DFT results

Calculations on a surface O atom (bonded to Si, and to Sn of the adsorbate; accepting an H bond from O; 0.4 Å below the adsorbate-free surface's top heavy atom) beside the adsorbed product of the step O-H* + Sn(NMe2)4 → O-Sn(NMe2)3* + HNMe2 on amorphous SiO₂ with a surface OH density of 4.1 nm⁻² (coverage 0.69 × 10¹⁴ cm⁻²) with r2SCAN ΔSCF on r2SCAN+rVV10 geometries (remark: its lab check passed, but had no case like this; one small patch, and a learned potential made the glass; the surface is metastable, as it has a lower form; the product may have lower forms) yield an O 1s BE (vs. E_vac of the adsorbate-free surface, one-point calibration to experiment) of 537.33 eV, an E_B(O 1s) − E_B(substrate O 1s) of -0.87 eV, an O 1s initial-state shift vs. the substrate line of -0.18 eV and a ΔBE_final(O 1s) vs. substrate peak of -0.69 eV.
Calculations on Mo(cyclo[CCHCHCHCHCH]) adsorbed on Si-terminated Mo3Si(110) precovered with 17.7 Si per nm² (cell cross-section 1.35 nm^2) with rev-vdW-DF2 (remark: the surface itself rearranges; the layer rearranges into a lower form than its reference; the search may have missed a lower arrangement of the layer) yield a shortest Mo–Si bond length between adsorbate and surface of 2.43 Å, a shortest C–Si bond length between adsorbate and surface of 1.92 Å, a longest molybdenum-carbon bond length in the adsorbate of 2.36 Å and a length of the longest C-C bond within the adsorbed species of 1.44 Å.
With ωB97M-V/SMD//B3LYP-D4, we obtain for Ge–Ge bond cleavage in GeH(GeH₃)(OH)-GeH₃ (Ge cluster model) by H2O, assisted by NH₃, in aqueous solution (3 extra explicit H2O, [etchant] = 1 M, associative pathway) (remark: this method missed its lab check; in ωB97M-V/SMD it lies below a neighboring minimum, so is no barrier from that side) a G_rel of the Ge–O bond-forming, H-transfer transition state TS1 (25 °C, zero at separated reactants) of 53.6 kJ/mol.
With transition-state theory on r2SCAN+rVV10, we obtain for the etch step CH3F(g) → CH3 (on 1 As) + F (on 1 Ga) (CH3F breaking its C-F bond) on bare (110)-oriented In₀.₅Ga₀.₅As substrate (supercell cross-section 1.46 nm²) (remark: not checked against measurements; the alloy is an ordered stand-in) a log10 of the reaction rate per free site in s⁻¹ from the gas phase at 1 Torr and 25 °C of -1.6, a log10 of the reaction rate per free site in s⁻¹ from the gas phase at 1 Torr and 250 °C of -0.2, a log10 of the reaction rate per free site in s⁻¹ from the gas phase at 1 Torr and 600 °C of 0.8, a log10 of the elementary-step rate constant in s⁻¹ from the adsorbed state at T = 25 °C of 0.2, a log10 of the elementary-step rate constant in s⁻¹ from the adsorbed state at T = 250 °C of 4.6 and a log10 of the elementary-step rate constant in s⁻¹ from the adsorbed state at T = 600 °C of 7.0.
With rev-vdW-DF2//r2SCAN+rVV10, we obtain for the reaction H(g) + SiH2Cl* → SiH2* + HCl(g) (abstraction by a radical) at a surface C atom at a step's edge on 4H-polytype SiC, (0001) surface with bilayer steps, remaining dangling bonds terminated by H (neighbouring C capped by H, 2.62 nm² simulation cell) (remark: not checked against measurements) an adsorption energy before reaction (negative if bound) of -0.18 eV, an energy of the separated products relative to the separated reactants of -0.14 eV, a reaction energy excluding product desorption (separated reactants to adsorbed products) of -0.23 eV and a desorption energy of the gas-phase product of 0.08 eV.
Calculations on Sc on Al's site next to Ti on Al's site in wurtzite AlN in P63mc (charge -1, spin 1, about Cs symmetry) with hybrid DFT (HSE06) yield a total spin-up minus spin-down population of the Al atoms of 0.14 electrons, a total spin-up minus spin-down population of the N atoms of 0.23 electrons, a total spin-up minus spin-down population of the Sc atoms of 0.20 electrons and a total spin-up minus spin-down population of the Ti atoms of 1.43 electrons.
With HSE06 on r2SCAN+rVV10 geometries, we obtain for Na/In co-substituted wurtzite ZnO with cation-site fractions of 25% Na and 25% In (0 GPa, one Zn₂₄Na₁₂In₁₂O₄₈ quasirandom supercell, spatially uniform +P to −P switching through P6_3/mmc) (remark: the band's highest image may be no saddle) a calculated band gap E_g (at the transition state) of 1.48 eV.
Calculations on an In atom (bonded to 5 O at 2.05 to 2.29 Å) in a-InGaO (In:Ga = 2:1) (quenched sample no. 8, free of defects) with DFT (r2SCAN) (remark: such values missed their lab check, which had only other elements; a learned potential made the glass) yield a C_Q(¹¹⁵In) of -251 MHz and an EFG asymmetry parameter η of 0.62.
Calculations on a CuInP2S6-type monolayer of CuSbP2S6 (uniform polarization reversal at fixed lattice, starting with the dipole pointing up, s is the path length over all atoms) with r2SCAN+rVV10 (remark: not checked against measurements) yield a relative energy at s = 0.32 Å of 32.4 meV per 10-atom cell, a relative energy at s = 0.69 Å of 112.3 meV per 10-atom cell, a relative energy at s = 1.06 Å of 164.7 meV per 10-atom cell, a relative energy at s = 1.45 Å of 176.8 meV per 10-atom cell, a relative energy at s = 1.71 Å of 175.9 meV per 10-atom cell and a relative energy at s = 2.08 Å of 155.3 meV per 10-atom cell.
With RPBE on rescaled r2SCAN geometries, we obtain for a free-standing (010) nanofilm (thickness 0.2 nm) of Ru₂Si in Pnma, orthorhombic (1 atom thick, at 300 K, current in the [001] direction) (remark: not checked against measurements) a G_ball/W of 1.42 G₀/nm, a ballistic conductance per unit area of 0.545 ×10¹⁵ S/m², a specific ballistic conductance (G/A) divided by its bulk value of 1.02, a conductivity ratio σ/σ_bulk assuming equal, constant relaxation times of 0.813 and a percentage of ballistic conductance carried by majority-spin electrons of 19 %.
Calculations on an In_Sn-In_Sn pair in cassiterite (SnO₂) (q = +1, S = 3/2, approximately C1 symmetry) with hybrid DFT (HSE06) (remark: a lower, rearranged state exists; a state with opposed spins is lower; the ground state is unsure) yield a total spin-up minus spin-down population of the In atoms of -0.02 electrons, a total spin-up minus spin-down population of the O atoms of 3.06 electrons and a total spin-up minus spin-down population of the Sn atoms of -0.04 electrons.
Calculations on the reaction O(surface) + 1/2 S2(g) → S(surface) + 1/2 O2(g) on initially bare rutile TiO2(110), after replacing 2.6 O per nm² by S (1.15 nm^2 surface supercell) with r2SCAN+rVV10 (remark: not checked against measurements; sensitive to the slab's thickness) yield a mean reaction energy between zero coverage and this coverage of 2.31 eV.
With DFT (r2SCAN), we obtain for an added boron atom in amorphous Ta₄N₅ (average over simulation cells, zero-point energy not included) (remark: not checked against measurements; a most stable site has a host atom moved to another place, and a lower one may have been missed; the chain of hops may not join up in DFT; for H in metallic glasses such barriers are mostly above the measured ones; a learned potential made the glass) an energy barrier to diffusion E_diff of 3.03 eV.
With DFT (r2SCAN), we obtain for the P_O defect in monoclinic HfO₂ in P2₁/c, monoclinic (net defect charge -1, phosphorus shifted from the triply coordinated oxygen position on relaxation) an on-site spring constant k_min of phosphorus in the most compliant direction of 9.6 eV/Å², an intermediate principal on-site spring constant k_mid of phosphorus of 12.4 eV/Å² and an on-site force constant of P along the stiffest direction of 32.2 eV/Å².
Calculations on the reaction GeCl2(g) + H* → GeHCl2* (insertion in a surface bond) at a surface Ge atom on Ge(111) surface covered with adsorbed hydrogen (periodic surface cell, 1.25 nm²) with rev-vdW-DF2//r2SCAN+rVV10 (remark: not checked against measurements) yield an E_a from the adsorbed state of 1.06 eV, a relative energy of the transition state (zero = separated reactants) of 0.59 eV, an E_a,rev of 1.42 eV and an overall kinetic barrier (largest cumulative energy climb between any state and a later one) of 1.06 eV.
With r2SCAN+rVV10, we obtain for a Zr atom (in C9H17N2Zr; bonded to 2 N and 5 C, and to Si of the surface) of the adsorbed product of the step Si-H* + ZrCp(NMe2)3 → Si-Zr(C5H5)(NMe2)2* + HNMe2 on Si0.5Ge0.5(100)-(2×1), with one H on each dimer atom (coverage 0.82 per nm²) (remark: one random arrangement of the alloy; the product may have lower forms) a length of the shortest zirconium–nitrogen bond of 2.01 Å, a longest Zr–N bond length of 2.04 Å, a length of the shortest zirconium–carbon bond of 2.50 Å, a longest Zr–C bond length of 2.57 Å, a distance from adsorbate Zr to the bonded surface Si atom of 2.85 Å and a height relative to the topmost heavy atom of the surface before adsorption of 2.9 Å.
With PBE0-D3(BJ)/SMD//B3LYP-D4, we obtain for the oxidation of the Si-Si bond in the silicon cluster model Si(SiH₃)(OH)₂-SiH₃ by H₂O₂ in aqueous solution (1 further explicit water, etchant at 1 mol/L, multistep oxidation) (remark: this method missed its lab check; the change with temperature is unreliable) a log10 of the Eyring rate constant per bond (s⁻¹) at 80 °C and 1 M etchant of -4.5.
With r2SCAN+rVV10, we obtain for a zero-bias MIM junction of FE Hf₀.₅Zr₀.₅O₂(111) (Pca2_1) with Ru(0001) on both sides (6 cation planes thick, ordered alloy, hcp Ru strained to fit the film, abrupt single-domain model, polarization counted from cubic fluorite, with Mg in place of all the outermost cations and 1 O removed for each outermost cation at its top interface, polarized away from the top interface, planes counted from the interface that the polarization points away from) (remark: not checked against measurements) an average Bader charge of the cations in cation plane 1 of 1.71 e, an average Bader charge of the cations in cation plane 2 of 2.66 e, an average Bader charge of the cations in cation plane 3 of 2.68 e, an average Bader charge of the cations in cation plane 4 of 2.68 e, an average Bader charge of the cations in cation plane 5 of 2.68 e and an average Bader charge of the cations in cation plane 6 of 2.54 e.
With DFT (r2SCAN), we obtain for Re on Mg's site in MgO in Fm-3m (charge +2, 3 unpaired electrons) an off-centre shift of rhenium relative to the lattice site of 0.00 Å.
With ωB97M-V/C-PCM//B3LYP-D4, we obtain for the aqueous cleavage of the Ge-Ge bond of GeH-Ge at a corner of a ten-atom cage cut from germanium and capped with H, as on a (111) face (a cluster model of germanium) by F⁻ (3 extra explicit H2O, [etchant] = 1 M, direct, adduct-free alternative to the lowest pathway found) (remark: this method missed its lab check; rough, as a constrained structure stands in for a saddle; ωB97M-V's barriers for Ge and SiGe are far above those from measured etch rates) a Gibbs free energy barrier at 25 °C (largest rise from the reactants or any preceding minimum) of 153.5 kJ/mol.
Calculations on a C atom (in C6H18HfN3; bonded to 3 H and N; one of 6 alike) of the adsorbed product of the step Hf(NMe2)4 → Hf(NMe2)3* + NMe2* on bare InAs(110) (coverage 0.64 per nm²) with HSE06 ΔSCF on r2SCAN+rVV10 geometries (remark: not checked against measurements; the product may have lower forms) yield a C 1s core-level shift (CLS) vs. C bonded to 3 H and N in gas-phase TDMAH, averaged over 8 such atoms of -0.60 eV.
Calculations on 2H-WSe₂ (space group P63/mmc) with Ti replacing 4.17% of the W atoms (6.7×10²⁰ cm⁻³) (neutral dopants periodically arranged in the layered bulk, cell fixed to the undoped r2SCAN+rVV10 one, spin-orbit interaction omitted) with LAK on r2SCAN+rVV10 geometries (remark: not checked against measurements; its carriers are neither clearly free nor bound; the valence band edge is ill-defined) yield a ΔE_VBM (doped − undoped, lowest sublevel, minority spin) of -0.439 eV, a minority-spin spectral weight of the lowest level of the split valence band edge of 23 %, a doping-induced shift of the second-lowest level of the split valence band edge (minority spin) of 0.269 eV and a minority-spin spectral weight of the second-lowest VBM sublevel of 75 %.
With r2SCAN+rVV10, we obtain for a zero-bias (short-circuit) wurtzite GaN(0001) capacitor with two IrO₂-terminated SrIrO₃(001) contacts (8 cation planes thick, cubic perovskite SrIrO3 strained to fit the film, single domain, at the interface that the polarization points away from) (remark: not checked against measurements; an electrode reconstructed; an interface reacted) an areal density of N-N bonds of 1.3 per nm², a shortest length of N-N bonds of 1.40 Å and a mean length of N-N bonds of 1.40 Å.
With LDA on PBEsol geometries, we obtain for Ti₄₈B₁₂N₄₀ (amorphous) (rapidly cooled from the liquid state) (remark: some light atoms bonded to each other; a learned potential made the glass) a density of states at the Fermi level of 0.44 states/(eV atom).